Calculated properties

[ωB97M-V//ωB97X-D3(BJ)] gas-phase dissociative ionization e⁻ + NbF5(OMe2) → NbF5⁺ + Me2O + 2 e⁻ (remark: not checked against measurements): thermochemical reaction threshold ΔE(0 K) = 14.24 eV
[CCSD(T)//ωB97X-D3(BJ)] gas-phase ion-pair formation e⁻ + ZrCl4(NCMe) → ZrCl4⁻ + MeCN⁺ + e⁻, NCMe: acetonitrile (remark: not checked against measurements): thermochemical reaction threshold ΔE(0 K) = 11.29 eV
[PBE0-D3(BJ)//ωB97X-D3(BJ)] gas-phase dissociative ionization e⁻ + As(OH)(OiPr)2 → As(OiPr)2 + OH⁺ + 2 e⁻ (remark: not checked against measurements): thermochemical reaction threshold ΔE(0 K) = 16.72 eV
[r²SCAN-D4//ωB97X-D3(BJ)] gas-phase dissociative ionization e⁻ + NbF5(NMe3) → NbF4(NMe3)⁺ + F + 2 e⁻ (remark: not checked against measurements): thermochemical reaction threshold ΔE(0 K) = 12.21 eV
[CCSD(T)//ωB97X-D3(BJ)] gas-phase dissociative electron attachment e⁻ + ZrF3(NMe2) → ZrF2(NMe2) + F⁻ (remark: not checked against measurements): thermochemical reaction threshold ΔE(0 K) = 3.33 eV
[CCSD(T)//ωB97X-D3(BJ)] the gas-phase dissociative ionization e⁻ + AlMe(NiPr2) → AlMe + NiPr2⁺ (rearranged) + 2 e⁻ (remark: not checked against measurements): thermochemical reaction threshold ΔE(0 K) = 6.99 eV
[r²SCAN-D4//ωB97X-D3(BJ)] gas-phase ion-pair formation e⁻ + B(NH2)(NHtBu)2 → B(NH2)(NHtBu)⁺ + NHtBu⁻ + e⁻ (remark: not checked against measurements): thermochemical reaction threshold ΔE(0 K) = 9.32 eV
[B2GP-PLYP-D3(BJ)//ωB97X-D3(BJ)] gas-phase dissociative ionization e⁻ + Co(tBu-dad)2 → Co(tBu-dad) + tBu-dad⁺ + 2 e⁻, tBu-dad: 1,4-di-tert-butyl-1,4-diazabutadiene (remark: not checked against measurements; a ground state's spin is unsure): thermochemical reaction threshold ΔE(0 K) = 11.40 eV
[CCSD(T)//ωB97X-D3(BJ)] polar dissociation of an isolated Co(O2CH)2 molecule to Co(O2CH)⁺ and O2CH⁻ by electron impact (remark: not checked against measurements): thermochemical reaction threshold ΔE(0 K) = 9.17 eV
[r²SCAN-D4//ωB97X-D3(BJ)] gas-phase dissociative ionization e⁻ + SiF(NMe2) → SiF + NMe2⁺ (rearranged) + 2 e⁻ (remark: not checked against measurements): thermochemical reaction threshold ΔE(0 K) = 9.96 eV
[B2GP-PLYP-D3(BJ)//ωB97X-D3(BJ)] gas-phase dissociative electron attachment e⁻ + NbF4(OiPr) → NbF3(OiPr)⁻ + F (remark: not checked against measurements): thermochemical reaction threshold ΔE(0 K) = 4.30 eV
[PBE0-D3(BJ)//ωB97X-D3(BJ)] gas-phase dissociative electron attachment e⁻ + Se(NH2)(NEt2) → Se(NEt2)⁻ + NH2 (remark: not checked against measurements): thermochemical reaction threshold ΔE(0 K) = 0.74 eV
[ωB97M-V//ωB97X-D3(BJ)] gas-phase dissociative electron attachment e⁻ + NiCl2(NCMe) → NiCl(NCMe)⁻ (rearranged) + Cl, NCMe: acetonitrile (remark: not checked against measurements; unsure, as CCSD(T) disagrees; the double hybrid and the other functionals disagree): thermochemical reaction threshold ΔE(0 K) = 1.90 eV
[CCSD(T)//ωB97X-D3(BJ)] fragmentation of an isolated Fe(CO)(NO)2 molecule into Fe(CO)(NO)⁻ and NO upon electron attachment (remark: not checked against measurements): thermochemical reaction threshold ΔE(0 K) = 0.66 eV
[B2GP-PLYP-D3(BJ)//ωB97X-D3(BJ)] gas-phase dissociative ionization e⁻ + SbH(iPr)2 → SbH(iPr)⁺ (rearranged) + iPr + 2 e⁻ (remark: not checked against measurements): thermochemical reaction threshold ΔE(0 K) = 9.76 eV
[CCSD(T)//ωB97X-D3(BJ)] electron-induced dipolar dissociation of gaseous SeH(NiPr2) into H⁻ and Se(NiPr2)⁺ (remark: not checked against measurements): thermochemical reaction threshold ΔE(0 K) = 9.09 eV